Calculated properties

IrAl in Pm-3m, Li migration by the vacancy mechanism, on Ir's site, paired with a vacancy of Ir; PBEsol on r²SCAN geometries (remark: not checked against measurements; an upper bound; activation energies built on it missed their lab check); migration barrier (in all three dimensions) 4.62 eV; top of the highest hop in which the guest moves (above the lowest guest-vacancy pair) 1.77 eV
Mn_Sc substitutional defect at the Σ11 (113)/[1-10] symmetric tilt GB in L1₂ Al3Sc, 0.9 solute atoms per nm²; PBEsol; magnetic moment of the Mn solute 2.73 μB
one additional F atom incorporated in an amorphous Ta36Si14N50 matrix, in one cell, at the highest saddle of the easiest endless path, with nearby atoms Ta 2.05, Si 2.09, Ta 2.09, N 2.27, N 2.31, Ta 2.55 Å away, without zero-point energy; RPBE on rescaled r²SCAN geometries (remark: not checked against measurements; a most stable site has a host atom moved to another place, and a lower one may have been missed; for H in metallic glasses such barriers are mostly above the measured ones; a learned potential made the glass); activation energy of diffusion 3.04 eV
single O vacancy in the near-interface region of an amorphous SiO2/(010)-oriented β-Ga2O3 structure, 0.8 Å into the β-Ga2O3 from interface 1, at a site bonded to 2 Ga + 1 Si; TASK (remark: one site in one model; shallow levels aren't counted; includes a wider rearrangement of the stack); stable charge with the Fermi level at the VBM of β-Ga2O3 2 e; stable charge with the Fermi level at the CBM of β-Ga2O3 0.00 e
iridium oxide (IrO2) in P4_2/mnm, sulfur interstitial defect, most stable site, S takes a site of O and pushes that atom out, S next to 1 O, host O displaced off the lattice sites, S taken from S2 gas; RPBE on rescaled r²SCAN geometries (remark: not checked against measurements); solution energy (without zero-point energy) 3.87 eV; solution energy (with zero-point energy from r2SCAN) 3.95 eV
reaction Rh(hfac)(CO)2(g) + 10 H2O(g) → Rh(s) + 7 CO2(g) + 15/2 H2(g) + 6 HF(g), hfac: hexafluoroacetylacetonate; CCSD(T) with measured sublimation enthalpies; reaction enthalpy at 298 K -0.80 eV
zinc-blende GaP in F-43m, Ta on Ga's site, in its lowest form at each charge; HSE06 (remark: not checked against measurements); lowest principal value of the elastic dipole (positive if it expands the crystal) (charge +1, Fermi level at the valence band top) 3.9 eV; middle principal value of the elastic dipole (positive if it expands the crystal) (charge +1, Fermi level at the valence band top) 3.9 eV; highest principal value of the elastic dipole (positive if it expands the crystal) (charge +1, Fermi level at the valence band top) 6.0 eV
monoclinic zirconia, aluminum-hydrogen pair (Al_Zr–H_i), charge -1, spin 1/2, about C1 symmetry, nucleus: O with 4 Zr at 2.16 to 2.28 Å, 2.18 Å from the atom with the most spin; DD-PBE0 on HSE06 geometries (remark: this charge is never the stable one); isotropic ¹⁷O hyperfine coupling a 0.81 MHz; axial ¹⁷O hyperfine coupling b (A∥ = a + 2b) -6.11 MHz; net spin on the atom (in its Voronoi cell) 0.071 electrons
amorphous InGaZnO4 with a surface OH concentration of 6.9 per nm², reaction O-SiCl3* + H2O → O-SiCl2(OH)* + HCl (co-reactant's ligand exchange; following O-H* + SiCl4 → O-SiCl3* + HCl; the grafted Si is bonded to one O of the surface), 1.16 nm² cell; transition-state theory on RPBE//r²SCAN+rVV10 (remark: r2SCAN+rVV10 missed its lab check on barriers; a lower path may exist; one patch of a glass that a learned potential made); log10 of the rate constant of crossing the barrier in s⁻¹ (from the adsorbed state, 300 °C) 1.3; log10 of the rate constant of crossing the barrier in s⁻¹ (from the adsorbed state, 400 °C) 2.9
β-Si3N4(0001) terminated with 6.0 NH2/nm² and 6.0 NH/nm², etch step (*N)2(*NH)SiF + HF(g) + HF(g) → (*N)2SiF2···*NH2 + HF(g) (HF adding across the Si-N back bond (to *NH), with a second HF as the proton's relay), 1.50 nm² cell; ωB97M-V//r²SCAN+rVV10 (remark: not checked against measurements; a proton is already shared or passed in the adsorbed state); co-adsorption energy of both molecules before reaction (negative if bound) -1.46 eV
bixbyite indium oxide, cobalt dopant on an indium site, on the In site with 6 O neighbours at a mean 2.18 Å, net spin 3 μB at charge +1 and 4 μB at charge 0, in a metastable form at charge +1; r2SCAN (remark: a lower electronic state was found; the spin is unsure; the host also self-traps holes; such barriers missed their lab check, and real ones can be far lower); classical capture barrier from the configuration-coordinate curves (hole capture at charge 0) 0.01 eV; Marcus capture barrier (hole capture at charge 0) 0.02 eV
Mn substituting for Ni at the coincidence interface of Si-terminated NiSi2(111) with Ti-terminated TiN(111), one solute atom per 0.88 nm², matched at 7:12 surface cells, rotated by 10.9°, TiN strained by -2.8% and -2.8%; PBEsol (remark: the same calculation in r2SCAN missed its lab check; an idealized interface, with no sites tried inside the TiN; the conductor would break within itself first); Rice-Wang change in the work of separation per solute atom (negative if embrittling) (solute on the NiSi2 fracture surface) 0.05 eV
Si(100)-(2×1):I with one I on each dimer atom, etch step (*Si)2(*SiI)SiI + F(g) → (*Si)2SiIF + *SiI• (F• breaking the Si-Si dimer bond), 1.18 nm² cell; r²SCAN+rVV10 (remark: includes the strain of a crowded layer); zero-point correction to the reaction energy (from the separated reactants to the product) 0.05 eV
one additional Cl atom incorporated in an amorphous Ta50C25N25 matrix, in one cell, at the highest saddle of the easiest endless path, with nearby atoms Ta 2.44, Ta 2.48, C 2.49, Ta 2.51, Ta 2.62, N 2.70, C 2.76, N 2.77, C 2.79, Ta 2.83, Ta 3.00 Å away, without zero-point energy; r2SCAN (remark: not checked against measurements; a site's energy may be too low, if the glass itself settled; a most stable site has a host atom moved to another place, and a lower one may have been missed; for H in metallic glasses such barriers are mostly above the measured ones; a learned potential made the glass); activation energy of diffusion 5.46 eV
the gas-phase dissociative electron attachment e⁻ + MgCp(iPr) → Mg(iPr)⁻ + Cp; CCSD(T)//ωB97X-D3(BJ) (remark: not checked against measurements); thermochemical threshold energy at 0 K 2.70 eV
amorphous indium gallium zinc oxide with an atomic ratio of In:Ga:Zn = 4:1:1, In atom (with a share of the trapped electrons; neighbours O at 2.06, 2.10, 2.15 and 2.35 Å; nearest metal In at 2.97 Å; 1.94 Å from the defect) at an O vacancy (charge 0; the missing O was bonded to 4 In; nearest metals In at 1.6 Å, In at 1.9 Å, In at 2.0 Å, In at 2.7 Å and In at 3.6 Å); LAK ΔSCF on r²SCAN geometries (remark: not checked against measurements; a learned potential made the glass); core-level In 3d binding-energy shift (relative to its element's mean in the defect-free film) 0.19 eV